- Mo5Cu2 (space group C2/m): r2SCAN volume per atom 14.7 A^3/atom